Simulation summary

diamond-cubic germanium, C(Ge)–N(Ge) pair, at the measured lattice, charge 0, spin 1/2, about C3v symmetry, nucleus: Ge with 4 Ge at 2.45 Å, 7.51 Å from the atom with the most spin, mean of 3 alike; HSE06 hybrid DFT (remark: the isotropic part lacks core polarization); ⁷³Ge principal hyperfine coupling constant of smallest magnitude: -0.86 MHz; ⁷³Ge principal hyperfine coupling constant of intermediate magnitude: -0.95 MHz; largest-magnitude principal value of the ⁷³Ge hyperfine tensor: -2.11 MHz